crystal  space group  functional  result
Sc4Rh2ZnGa intermetallic  R-3m  r2SCAN  number of 3d electrons per scandium atom in filled states 1.9; band center ε_3d − EF of occupied Sc states -2.11 eV; number of 4d electrons per rhodium atom in filled states 8.4; band center ε_4d − EF of occupied Rh states -2.71 eV; number of 3d electrons per zinc atom in filled states 9.9; band center ε_3d − EF of occupied Zn states -7.49 eV
Bi4(P2Se6)3  P21/c  r2SCAN+rVV10  average electron effective mass 0.80 m_e
Fr2VOF4·H2O  C2/c  r2SCAN+U  E_f -2.48 eV/atom
NaBiMnF6 (sodium bismuth manganese fluoride)  P-31c  r2SCAN+U  first-neighbor distance r(Mn–F) 2.12 Å; first-neighbor distance r(Na–F) 2.27 Å; first-neighbor distance r(Bi–F) 2.28 Å
TiRh2Zn  P4/mmm  r2SCAN  resistivity–mean free path product along the worst axis 106 ×10⁻¹⁶ Ω m²
Hf4AsTe5  C2/m  r2SCAN+rVV10  R at λ = 450 nm 34 %; R at λ = 550 nm 44 %; R at λ = 633 nm 50 %; R at λ = 650 nm 50 %
LaNi2O4 (lanthanum nickel oxide)  C2/c  r2SCAN+U  Pugh ratio (K/G) 2.68; longitudinal acoustic velocity 5.98 km s⁻¹; S-wave velocity VS 2.98 km s⁻¹; Debye sound velocity vD 3.35 km s⁻¹; TD 435 K; κL,min 1.3 W/mK
Ti6ZnBi intermetallic  P-6m2  r2SCAN  number of 3d electrons per titanium atom in filled states 3.0; band center ε_3d − EF of occupied Ti states -1.30 eV; number of 3d electrons per zinc atom in filled states 9.9; band center ε_3d − EF of occupied Zn states -6.94 eV; number of 6s electrons per bismuth atom in filled states 1.6; band center ε_6s − EF of occupied Bi states -12.38 eV
Sc2HfZrP4 (scandium hafnium zirconium phosphide)  P2/m  r2SCAN  principal component of the electric field gradient at the hafnium site -2.58 ×10²¹ V/m²; hafnium electric field gradient (EFG) asymmetry parameter 0.17; Hf quadrupolar coupling magnitude 210 MHz; highest-frequency Hf NQR line 44.9 MHz; principal component of the electric field gradient at the zirconium site -1.06 ×10²¹ V/m²; zirconium electric field gradient (EFG) asymmetry parameter 0.19
W2AgO2F9  P2/c  r2SCAN+rVV10  elastic shear modulus 13.2 GPa; elastic modulus (E) 33.7 GPa; Poisson's coefficient ν 0.27; density 6.10 g/cm3; bulk modulus −V(∂P/∂V) 24.1 GPa; universal anisotropy index A^U 0.50
TiNiCuGa intermetallic  F-43m  r2SCAN  elastic shear modulus 56.8 GPa; elastic modulus (E) 153 GPa; Poisson's coefficient ν 0.35; density 7.79 g/cm3; bulk modulus −V(∂P/∂V) 169 GPa; universal anisotropy index A^U 3.9
BaPdPtO6 (barium palladium platinum oxide)  P312  r2SCAN  mean Pt spin magnetic moment including the spin polarization it induces 2 Bohr magnetons
Hf5Si4 (hafnium silicide)  P4_12_12  r2SCAN  mean atomic volume 17.7 Å³ per atom
RbZnMnCl5 (rubidium zinc manganese chloride)  C2/c  r2SCAN+U+rVV10  first-neighbor distance r(Zn–Cl) 2.26 Å; first-neighbor distance r(Mn–Cl) 2.42 Å; first-neighbor distance r(Rb–Cl) 3.17 Å
Cs2MnNb6Cl18 (cesium manganese niobium chloride)  R-3  r2SCAN+U  manganese site moment 4.56 Bohr magnetons
HAsTeO5  P2_1/c  r2SCAN+rVV10  hole eff. mass (9° from bc-plane normal) 1.3 m_e; hole mass along the b-axis 3.1 m_e; valence-band hole effective mass at an angle of 9° to c 12 m_e
Rb2AgF6 (rubidium silver fluoride)  C2/m  r2SCAN  first-neighbor distance r(Ag–F) 1.93 Å; first-neighbor distance r(Rb–F) 2.89 Å
V6MoRu  Amm2  r2SCAN  stiffness coefficient c44 50.3 GPa; stiffness coefficient c55 18.6 GPa; stiffness coefficient c66 100 GPa
Ba4MnTaO8 (barium manganese tantalum oxide)  Cmmm  r2SCAN+U  total magnetic moment per atom 0.00 Bohr magnetons per atom
La3Cu2Al7 intermetallic  R-3m  r2SCAN  Re(ε) at 633 nm -4.3; imaginary part of the dielectric function at 633 nm 33
Tb2Mg3Ni2 intermetallic  Cmmm  r2SCAN  ε2 at 0.5 eV excluding the intraband (Drude) term 52; ε2 at 0.75 eV excluding the intraband (Drude) term 45; ε2 at 1 eV excluding the intraband (Drude) term 53; ε2 at 1.25 eV excluding the intraband (Drude) term 37; ε2 at 1.5 eV excluding the intraband (Drude) term 29; ε2 at 2 eV excluding the intraband (Drude) term 17
VWMo3 intermetallic  Cmcm  r2SCAN  electronic density of states N(EF) with SO coupling 0.42 per eV per atom
C8H15AlN4O8P2  P-1  r2SCAN+rVV10  hole effective mass along [10−1] 5.2 m_e
Sr2Ga2Al3 intermetallic  C2/m  r2SCAN  number of 4s electrons per gallium atom in filled states 1.3; band center ε_4s − EF of occupied Ga states -5.93 eV; number of 4p electrons per gallium atom in filled states 2.6; band center ε_4p − EF of occupied Ga states -2.12 eV; number of 3p electrons per aluminum atom in filled states 2.4; band center ε_3p − EF of occupied Al states -2.75 eV
GaHf3CN  P-3m1  r2SCAN  unscreened plasma frequency 3.16 eV; RMS Fermi velocity 4.38 ×10⁵ m/s; figure of merit ρ0λ 22.9 ×10⁻¹⁶ Ω m²; ωp,min 1.79 eV; highest plasma frequency ωp in any direction 3.66 eV; best-axis ρλ 17.4 ×10⁻¹⁶ Ω m²
Na2RbBO3  Pmmn  r2SCAN  band gap Eg neglecting spin-orbit coupling (r2SCAN) 3.84 eV
Ho2Ge2O7 pyrogermanate  -  r2SCAN  density-of-states mass of conduction electrons 0.44 m_e; effective density of states in the conduction band at 300 K 7.4e+18 cm^-3; energy separation between the two lowest conduction bands 1.10 eV; effective hole mass 15 m_e; mdh* 15 m_e; Nv at 300 K 1.5e+21 cm^-3
Ca2CoRhO6 (calcium cobalt rhodium oxide)  P-1  r2SCAN+U  mean atoms-in-molecules (AIM) basin volume for Ca 11.5 Å^3; mean atoms-in-molecules (AIM) basin volume for Co 7.4 Å^3; mean atoms-in-molecules (AIM) basin volume for Rh 9.9 Å^3; mean atoms-in-molecules (AIM) basin volume for O 12.0 Å^3
Pd5Te7 (palladium telluride)  C2/m  r2SCAN  mean atoms-in-molecules (AIM) basin volume for Pd 19.4 Å^3; mean atoms-in-molecules (AIM) basin volume for Te 27.9 Å^3
Na5H29I2O24  P-1  r2SCAN+rVV10  number of 1s electrons per hydrogen atom in filled states 0.4; barycentre of the filled part of the H 1s band referenced to the valence band edge Ev -6.49 eV; number of 5p electrons per iodine atom in filled states 1.5; barycentre of the filled part of the I 5p band referenced to the valence band edge Ev -6.25 eV; number of 2p electrons per oxygen atom in filled states 5.0; barycentre of the filled part of the O 2p band referenced to the valence band edge Ev -2.95 eV
Ti3Pt4Bi2Sb2 (titanium platinum bismuth antimonide)  I-42m  r2SCAN  Bader partial charge averaged over Ti sites 1.54 e; Bader partial charge averaged over Pt sites -1.42 e; Bader partial charge averaged over Bi sites 0.15 e; Bader partial charge averaged over Sb sites 0.39 e
FeZnGeO4  P4_122  HSE06  magnitude of the largest Fe magnetic moment within atomic spheres 3.46 Bohr magnetons